Compound & System & Functional & Remark & Result \\
\hline
amorphous oxide with a metal composition of In:Ga:Zn = 1:4:1 & O atom (of a hydroxyl; neighbours Zn at 2.01 Å (which has 4 O), Ga at 2.01 Å (5 O); H at 0.966 Å; 0.97 Å from the defect) at interstitial H (charge +1; as a hydroxyl; nearest metals Ga at 2.4 Å, Ga at 2.4 Å, Zn at 2.4 Å, Ga at 2.8 Å and Zn at 3.1 Å), spectrum broadened by 1 eV, photon energies calibrated using the experimental ZnO peak & r2SCAN with a full core hole & not checked against measurements; a learned potential made the glass & O K-edge absorption cross section at the 1st of 3 peaks 1.73 Mb; σ$_{peak}$ (O K-edge, 2nd of 3 peaks) 0.63 Mb; O K-edge XAS peak height (absolute cross section, 3rd of 3 peaks) 0.71 Mb \\
low-density a-InGaZnO$_{4}$ model with ρ = 5.53 g·cm⁻³ & O atom (neighbours Ga at 1.83 Å (which has 4 O), Ga at 1.85 Å (4 O), Zn at 2.06 Å (4 O)), defect-free, melt-quenched sample 8, broadened by 1 eV, energy scale aligned to the experimental peak of ZnO & r2SCAN with a full core hole & not checked against measurements; a learned potential made the glass & O K-edge absorption cross section at the 1st of 3 peaks 1.23 Mb; σ$_{peak}$ (O K-edge, 2nd of 3 peaks) 0.92 Mb; O K-edge XAS peak height (absolute cross section, 3rd of 3 peaks) 0.42 Mb \\
amorphous Ga-Zn-O with Ga:Zn = 1:1 & O atom (neighbours Ga at 1.83 Å (which has 4 O), Ga at 1.86 Å (4 O), Zn at 1.94 Å (4 O)), defect-free, melt-quenched sample 4, broadened by 1 eV, energy scale aligned to the experimental peak of ZnO & LAK with a full core hole on r2SCAN geometries & not checked against measurements; a learned potential made the glass & O K-edge absorption cross section at the 1st of 3 peaks 1.00 Mb; σ$_{peak}$ (O K-edge, 2nd of 3 peaks) 1.06 Mb; O K-edge XAS peak height (absolute cross section, 3rd of 3 peaks) 0.39 Mb \\
amorphous oxide with a metal composition of In:Ga:Zn = 2:1:3 & O atom (neighbours Ga at 1.84 Å (which has 4 O), Zn at 2.03 Å (4 O), In at 2.17 Å (6 O), In at 2.20 Å (6 O)), defect-free, melt-quenched sample 3, broadened by 1 eV, energy scale aligned to the experimental peak of ZnO & r2SCAN with half a core hole & not checked against measurements; a learned potential made the glass & O K-edge absorption cross section at the 1st of 3 peaks 1.02 Mb; σ$_{peak}$ (O K-edge, 2nd of 3 peaks) 1.09 Mb; O K-edge XAS peak height (absolute cross section, 3rd of 3 peaks) 0.49 Mb \\
amorphous In-Ga-O with In:Ga = 1:5 & O atom (neighbours Ga at 1.81 Å (which has 4 O), Ga at 1.91 Å (4 O), Ga at 2.01 Å (6 O); 3.63 Å from the defect) at an O vacancy (charge 0; the missing O was bonded to 3 Ga; nearest metals Ga at 1.4 Å, Ga at 1.8 Å, Ga at 2.2 Å, Ga at 3.4 Å and Ga at 3.4 Å), spectrum broadened by 1 eV, photon energies calibrated using the experimental ZnO peak & LAK with a full core hole on r2SCAN geometries & not checked against measurements; a learned potential made the glass & O K-edge absorption cross section at the 1st of 4 peaks 1.11 Mb; σ$_{peak}$ (O K-edge, 2nd of 4 peaks) 0.69 Mb; O K-edge XAS peak height (absolute cross section, 3rd of 4 peaks) 1.19 Mb; O K-edge XAS peak cross-section (peak 4 of 4) 0.56 Mb \\